Calculated properties

r²SCAN+DMFT at 600 K with a fixed double counting, paramagnetic predicts that Sn3Co2Fe6Ti3Hf2 [#166] (double counting: fixed, bands: r2scan, kelvin: 600) has a paramagnet's gap by DMFT of 0.0 eV, a paramagnet's largest lasting local moment along one axis by DMFT of 0.44 μB and a largest instantaneous local moment along one axis by DMFT of 1.68 μB.
r2SCAN predicts that Ga4Ge3 (gallium germanide) [#139] has an energy of formation of 0.22 eV/atom.
r2SCAN gives the Ti-Mn-In compound Ti5Mn2In3 [#123] a shear modulus of 48 GPa and a Young's modulus of 124 GPa.
HSE06 predicts that K2OsNbO6 [Fm-3m] has a calculated band gap of 0.45 eV.
r²SCAN+rVV10 gives HfGe4Bi5 [#25] a density of 9.77 g/cm³, an energy above competing phases of 181 meV/atom, a cohesive energy of 3.54 eV/atom and a states at Fermi level of 0.42 per eV per atom.
r²SCAN+U predicts that YCu3GaTc3O12 [R-3] has an energy of formation of -1.80 eV/atom.
r2SCAN gives the Ag-Pd-Al compound Ag2PdAl [#99] a net moment of 0.00 μB/atom.
r2SCAN gives CsBeVS3 [C2/m] a volume of 21.7 Å³/atom.